DFT results

When neutral Va_Si (site 3 of 3) in open-framework Si (Si24) (36-atom simulation cell) is calculated with DFT (LDA), the computed electronic gap between occupied and empty levels is 0.019 eV.

When the (010) surface of Ta2VCN2 (Amm2) (4.5 Å film) is calculated with DFT-PBE, the work function φ is 4.05 eV.

We ran DFT-PBEsol on neutral Va_Pt in trigonal PtSeTe (P3m1, trigonal) (27-atom supercell, referenced to the pure elements) and found that its E_form is 1.86 eV.

When a neutral Al vacancy in GaAlNP (Pmm2) (32-atom cell) is calculated with DFT-PBEsol, the largest atomic shift in the host crystal is 0.636 Å.

We ran DFT-PBE on the (010) face of orthorhombic AgCuS (Cmcm, orthorhombic) (3.4 Å thin film) and found that its average distance from each atom to its closest neighbor is 2.234 Å, its slab thickness d between the centres of the outermost atoms is 2.442 Å and its minimum distance between any two atoms is 2.130 Å.

We ran DFT-PBEsol on a free-standing 2D crystal of monoclinic Ta2PdS6 (C2/m, monoclinic) (number of layers: 1) and found that its work function φ is 5.55 eV.

We ran DFT-PBEsol on the (110) face of monoclinic BaThTe4 (C2/m, monoclinic) (11.4 Å thin film) and found that its computed lowest direct bandgap is 1.191 eV.

When Zn substituting for Cu in L10 NiCu (P4/mmm) (1 in 16) is calculated with r2SCAN+rVV10, the substitution energy is -0.67 eV.

When the (100) face of B11 ZrAg (P4/nmm, tetragonal) (3.4 Å thin film) is calculated with DFT (LDA), the work function φ is 3.82 eV.

When C substituting for N in antiperovskite Mn3AlN (Pm-3m) (25% C) is calculated with DFT-r2SCAN, the mean density of states in a window of roughly ±0.4 eV centred on E_F is 0.525 states/eV per atom, the spin polarisation in the vicinity of the Fermi level is -51.07 %, the net μ_spin per cell is 37.97 μB and the max. atomic spin moment m_s is 3.278 μB.

When the (001) face of tetragonal WSi2 (I4/mmm, tetragonal) (15.6 Å thin film) is calculated with BLYP, the work function φ is 4.14 eV. In the lab, WSi2 (I4/mmm) shows a work function of 4.7 eV (approximate mid-value of reported values).

We ran DFT (LDA) on Bi_Te (next to 1 Mo and 2 Re) in orthorhombic MoReS2Te2 (Imm2, orthorhombic) (1/8 substitution) and found that its mean density of states in a window of roughly ±0.4 eV centred on E_F is 0.395 states/eV per atom.